Calculated properties

beta-gallium sesquioxide, complex formed by S substituting for O and a Ga vacancy, on the Ga site with 4 O neighbours at a mean 1.84 Å and the O site with 3 Ga neighbours at a mean 1.87 Å, net spin 0 μB at charge +1 and 1 μB at charge 0; HISS + one-dimensional multiphonon theory with HSE06 coupling (remark: one charge is never the lowest (negative U); the same atoms are lower as another defect; a lower electronic state was found; it has rearranged away from the named sites; the host also self-traps holes; such values missed their lab check badly, and real capture can be far faster); direct NMP hole capture cross section, 300 K, charge state 0 4.9e-20 cm²
monoclinic HfO2(001) film with Ti3AlC(001) top and bottom electrodes, Si on Hf's site (2.9 Å into the monoclinic HfO2(001) from the electrode's outer plane; nearest its centre are Si at 0.0 Å, O at 1.6 Å and O at 1.6 Å) in a stack; PBEsol on r²SCAN geometries (remark: atoms' shifts narrowly missed their lab check; one small model of the interface; the stack's own moments are left out); initial-state Al 2p binding energy shift due to the defect, for a single atom 3.5 Å from the defect centre -0.01 eV; initial-state Hf 4f binding energy shift due to the defect, for a single atom 3.6 Å from the defect centre 0.24 eV; initial-state O 1s binding energy shift due to the defect, for a single atom 3.7 Å from the defect centre 0.03 eV
step Mo(PF3)4* → Mo(PF3)3* + PF3* on the tetragonal polymorph of MoSi2, (110) facet, Mo/Si-terminated; harmonic transition-state theory on optB88-vdW//rev-vdW-DF2 (remark: the same calculation in rev-vdW-DF2 missed its lab check on barriers; a ligand is bound by another atom than usual; an earlier saddle may be higher; no saddle was found on the path); log10 of the reverse reaction rate per site in s⁻¹ at unit coverages and 300 °C -0.9
indium gallium zinc oxide (InGaZnO4) (P2/m), complex formed by Al substituting for Ga and Li substituting for Zn, with its cations ordered, net spin 1 μB at charge 0 and 0 μB at charge -1; HSE06 (remark: the pair isn't bound at some charges; such values missed their lab check); energy of the effective phonon mode at charge 0, 1D configuration coordinate for the 0/-1 transition 32 meV; Franck–Condon relaxation energy in charge state -1 after a vertical transition from charge state 0 1.19 eV; S (q = -1, from the q = 0 geometry) 28; energy of the effective phonon mode at charge -1, 1D configuration coordinate for the 0/-1 transition 39 meV; photoluminescence linewidth at 0 K for recombination of a conduction-band electron with the defect in charge state 0 0.55 eV
hafnium zirconate (HfZrO4) (Pc), complex formed by C substituting for O and Y substituting for Zr, polar orthorhombic phase, Hf and Zr in alternate (001) planes, charge 0, spin 1/2, on the O site with 2 Hf and 1 Zr at a mean 2.11 Å, about C1 symmetry, nucleus: O with 2 Zr at 2.03 to 2.11 Å and 1 Hf at 2.24 Å, 2.75 Å from the atom with the most spin; HSE06 (remark: this charge is never the stable one); local p-channel spin population (PAW-sphere projection) 0.015 electrons
zirconium(IV) silicate (ZrSiO4) (I41/amd), complex formed by P substituting for Si and a H interstitial defect, charge -2; r2SCAN; partial charge q from Bader analysis of one O atom 1.8 Å away from the defect center, the lower in signed value of 2 types there -1.40 e; Bader charge on a single O atom at 1.8 Å from the defect centre, the higher of 2 distinct values there -1.32 e; Bader effective charge of an individual O atom at a distance of 2.1 Å from the defect center -1.43 e; Bader effective charge of an individual O atom at a distance of 2.3 Å from the defect center -1.19 e; Bader effective charge of an individual O atom at a distance of 2.8 Å from the defect center -1.49 e; Bader effective charge of an individual O atom at a distance of 2.9 Å from the defect center -1.49 e
hydroxylated anatase TiO2(001), with 4.7 terminal OH per nm², surface Ti atom (bonded to 6 O; 1.4 Å below the adsorbate-free surface's top heavy atom) beside reacted XeF2 (split into Xe (with no bond to the surface) and 2 × F (on Ti)), coverage 0.78 per nm²; PBEsol ΔSCF on r²SCAN+rVV10 geometries (remark: its lab check passed, but had no case like this; the real surface's full reconstruction is left out; other products may be lower; less sure for a transition metal in a compound); binding energy offset of the titanium 2p3/2 photoemission peak from the substrate's own peak -0.27 eV
Si–O bond hydrolysis of SiH2(SiH3)–OH (Si cluster model) in water, 3 further explicit waters, in pure water, associative path; DLPNO-CCSD(T)/CBS//B3LYP-D4 plus ωB97M-V/SMD solvation (remark: this method missed its lab check); Gibbs free energy of the reactant complex relative to the separated reactants at 25 °C 18.5 kJ/mol; free energy of the adduct intermediate relative to the isolated reactants at 25 °C 111.7 kJ/mol; relative free energy of the product complex (PC) at 25 °C, with the sum of the isolated reactants set to zero 17.1 kJ/mol
Si-Br bond breaking on halogen-etched silicon with H2O as the attacking species (Si(SiH3)3-Br cluster, aq.), no further explicit waters, etchant at 1 mol/L, direct path with no adduct; DLPNO-CCSD(T)/CBS//B3LYP-D4 plus ωB97M-V/SMD solvation (remark: this method missed its lab check); Gibbs free energy of the reactant complex relative to the separated reactants at 25 °C 20.0 kJ/mol; relative free energy of the product complex (PC) at 25 °C, with the sum of the isolated reactants set to zero 53.5 kJ/mol
reaction Al(C2H5)2(Cp)* → Al(C2H5)2* + (Cp)* on Al/Cu-terminated η2-CuAl(001) (axes b < c < a); harmonic transition-state theory on r²SCAN+rVV10//rev-vdW-DF2 (remark: the same calculation in rev-vdW-DF2 missed its lab check on barriers; an adsorbate's ring lies on the surface, and has nearly left its metal); log10(kf/s⁻¹) at 200 °C 11.3; log10(kf/s⁻¹) at 300 °C 11.7; log10(kf/s⁻¹) at 400 °C 12.0
F on O's site in amorphous In-Ga oxide (In:Ga = 1:1), at an O site originally bonded to Ga at 1.82 Å, In at 2.03 Å, Ga at 2.11 Å; HSE06 (remark: a learned potential made the glass; not checked against measurements; one site in one model); Fermi level, counted upwards from the conduction band minimum, at which the ion takes two electrons and parts into a neutral O vacancy and a distant ion (charge +1) 0.43 eV
nitrogen in-diffusion at Ru(10-10), the most weakly bound atom of an adsorbed layer of 4.3 N atoms/nm² (3 per cell), with the others left on the surface, from its most stable site up to 2.15 Å deep to that 2.15 to 4.3 Å deep; RPBE + harmonic transition-state theory on rescaled rev-vdW-DF2 geometries and vibrations (remark: not checked against measurements); log10 k (k in s⁻¹) at 200 °C -9.3; log10 k (k in s⁻¹) at 300 °C -5.4; log10 k (k in s⁻¹) at 400 °C -2.7